Calculated properties

At the LAK on r²SCAN geometries level, an O atom (bonded to 2 In and 1 Ga at 1.82 to 2.18 Å) (the lower in coupling of 2 such) in a-InGaZnO4 model prepared by cooling at 270 K/ps (pristine, quenched model 3) (remark: such values missed their lab check; a learned potential made the glass) shows a C_Q(¹⁷O) of 4.18 MHz. According to r²SCAN+rVV10, a single Cu adatom on Mo(110) with Bi in a quarter of its top layer (remark: the added element's arrangement is assumed) has a nearest-neighbor Mo distance at the lowest-energy site of 2.57 Å, a zad − z_top(clean) at the lowest-energy site of 0.93 Å, a q_Bader at the most stable adsorption site of -0.27 e and an abs(ms) of the adatom from Hirshfeld partitioning, lowest-energy adsorption site of 0.00 μ_B.